## ordered Mg₀.₅Zn₀.₅O [R3̄m], -1.5% (0001) biaxial strain
MACE-MPA-0 (machine-learned potential) results
energy difference ΔE with respect to the unstrained lattice: 4.772 meV atom⁻¹
mean in-plane stress (negative in compression): -5.272 GPa

## MoSSe [P6̄m2], +1.5% (0001) biaxial strain
SevenNet-0+D3(BJ) (machine-learned potential) results
energy difference ΔE with respect to the unstrained lattice: 6.105 meV atom⁻¹
mean in-plane stress (negative in compression): 3.458 GPa

## colquiriite lithium calcium hexafluoroaluminate, +0.75% (0001) biaxial strain
PBEsol results
energy difference ΔE with respect to the unstrained lattice: 0.233 meV atom⁻¹
mean in-plane stress (negative in compression): 0.817 GPa

## TaVSn2S6TeSe [P3m1], +0.8% biaxial strain in the (0001) plane
vdW-DF-cx results
remark: doubtful: it includes the strain energy of another functional's geometry
energy difference ΔE with respect to the unstrained lattice: 5.692 meV atom⁻¹

## ordered Hf₀.₂₅Ti₀.₇₅N [Cmmm], [100]–[010] shear strain: +2.25%
PET-OMat-S (machine-learned potential) results
energy difference ΔE with respect to the unstrained lattice: 1.957 meV atom⁻¹
tangential stress: 2.794 GPa

## LiBaGaP₂ [I4̄m2], uniaxial strain ε = +1% along [001]
MACE-MPA-0 (machine-learned potential) results
energy difference ΔE with respect to the unstrained lattice: 0.456 meV atom⁻¹
applied uniaxial stress (σ > 0 for tension): 0.678 GPa

## K₂FeCoSe₄ [C2], +1.2% (001) biaxial strain
MACE-MPA-0 (machine-learned potential) results
energy difference ΔE with respect to the unstrained lattice: 0.773 meV atom⁻¹
mean in-plane stress (negative in compression): 0.385 GPa

## Sn2SiGe3 [Imm2], +1% biaxial strain in the (001) plane
GFN1-xTB (tight binding) results
energy difference ΔE with respect to the unstrained lattice: 1.529 meV atom⁻¹
mean in-plane stress (negative in compression): 0.850 GPa